Compound & Space group & Case & Functional & Result \\
\hline
wurtzite GaN & P63mc & Zn on Ga's site, charge 0, spin 1/2, about Cs symmetry, nucleus: Ga with 4 N at 1.93 to 1.95 Å, 1.94 Å from the atom with the most spin, mean of 2 alike & PBEsol on HSE06 geometries & ⁶⁹Ga quadrupolar coupling constant C$_{Q}$ 6.75 MHz; local spin population from Voronoi analysis 0.000 electrons \\
monoclinic gallium oxide & - & N interstitial, charge +2, spin 1/2, about C1 symmetry, nucleus: Ga with 6 O at 1.91 to 2.17 Å, 3.28 Å from the atom with the most spin & HSE06 hybrid DFT & ⁶⁹Ga quadrupolar coupling constant C$_{Q}$ 24.1 MHz; asymmetry parameter η 0.56; local spin population from Voronoi analysis 0.007 electrons; spin-up minus spin-down s occupation in the atom's PAW sphere 0.002 electrons; local p-channel spin population (PAW-sphere projection) 0.003 electrons; d-projected spin magnetization within the atom's PAW sphere 0.002 electrons \\
IGZO & #10 & Mg–O complex (Mg$_{\mathrm{Zn}}$–O$_{\mathrm{i}}$), Ga and Zn ordered in rows, charge +1, spin 1/2, about Cs symmetry, nucleus: Ga with 5 O at 1.87 to 2.14 Å, 4.49 Å from the atom with the most spin, mean of 2 alike & r2SCAN on HSE06 geometries & ⁶⁹Ga quadrupolar coupling constant C$_{Q}$ -9.30 MHz; local spin population from Voronoi analysis 0.000 electrons \\